Simulation summary

With HSE06, we obtain for substitutional Ga on the Zn site (Ga_{Zn}) (site 2 of 3) in orthorhombic As3CdCsZn3 [Pmm2] (1 in every 12 substituted) a computed electronic gap between occupied and empty levels of 0.000 eV. With HSE06, we obtain for Fe substituting for Mn (site 1 of 2) in MgMn5O8 [I-4m2] (1 in 10) (remark: not the ground state) a computed electronic gap between occupied and empty levels of 1.616 eV, a total magnetic moment per cell of 41 μB and a largest local magnetic moment (spin contribution) of 4.520 μB.